Simulation summary

BaAuIn2Si [I4mm] was studied in r²SCAN, where its E_f equals -0.54 eV/atom.
Within optB88-vdW, Ba3 N1 Pt1 [Pm-3m] is found to have an E_f of -0.52 eV/atom.